A neutral Nb-on-Li antisite in ferroelectric LiNbO3 (R3c) (40-atom cell) was studied in PBE (remark: doubtful), where its maximum site-projected spin moment equals 0.467 μB.
Within LDA, a two-dimensional structure of alpha-molybdenum(III) chloride (C2/m) (1 layer thick) is found to have a maximum site-projected spin moment of 0.613 μB.